Simulation summary

compound & space group & system & theory & result \\
\hline
Ti2Nb3N5 & C2/m & (001) surface, 4.8 Å film & r2SCAN meta-GGA & surface energy 2.1 J/m² \\
TaVB$_4$ & P6/mmm & (11-20) facet, 4.6 Å film & HSE12s & work function 5.3 eV \\